Crystal & Symmetry & System & Method & Remark & Result & lab value \\
\hline
Sn3Ge & P-4m2 & -2.4% biaxial strain in the (001) plane & PET-OMAD-S (machine-learned potential) & without LO-TO splitting & highest zone-center phonon 215 cm⁻¹ & - \\
orthorhombic BaI2 & - & +4.5% equibiaxial strain in (001), other strain components zero & MACE-MPA-0 (machine-learned potential) & - & lowest optical phonon at the zone centre (negative if imaginary) 15.89 cm⁻¹ & - \\
GaAl4BN6 & Cm & at 6 GPa & PBE+D3 & - & calculated smallest direct gap 3.629 eV & - \\
CuFeSe2 & R-3m & initial space group R-3m & GGA-PBEsol & - & magnetic moment 0.68 μB per atom & - \\
K2SeBr6 & Fm-3m & (001) biaxial strain, ε = +1.5% & GGA-PBEsol & - & density 3.765 g/cm³; mean distance to the nearest neighbour 2.809 Å; shortest distance from K to its first shell of neighbours 3.657 Å; longest distance from K to its first shell of neighbours 3.714 Å; strain normal to the (001) plane -1.681 % & - \\
HfZr2N3 & P-3m1 & - & PBE+rVV10L & - & volume 11.9 Å³ per atom & - \\
Ga2Al3As5 & I-4m2 & (001) biaxial strain, ε = +1.6% & GFN1-xTB (tight binding) & - & energy relative to the unstrained cell 2.687 meV/atom; mean in-plane stress, positive in tension 1.158 GPa & - \\
GeSi2N4 & R3m & +3% uniaxial strain parallel to [0001] & GGA-PBE & - & mean transverse strain -0.278 % & - \\
SnPbO3 & Amm2 & - & DFT-LDA & - & lattice constant a 4.024 Å; lattice constant b 5.719 Å; lattice constant c 5.763 Å; density 9.362 g/cm³; mean distance to the nearest neighbour 2.077 Å; shortest distance from O to its first shell of neighbours 1.997 Å & SnPbO3 (phase not stated): density = 8.1 g/cm³ \\
Ta4MoC5 & C2/m & - & GGA-PBEsol & - & formation energy -0.53 eV per atom & - \\
MgZnSe2 & R-3m & +2% uniaxial strain along [0001], other dimensions held & GGA-PBE & - & energy relative to the unstrained cell 2.854 meV/atom; uniaxial stress, positive in tension 2.359 GPa & - \\
Ga2PAs & P3m1 & P3m1-type order, 17% pairs of dissimilar atoms & DFT-LDA & - & density 4.907 g/cm³; mean distance to the nearest neighbour 2.364 Å; lattice constant a 3.887 Å; lattice constant c 19.03 Å & - \\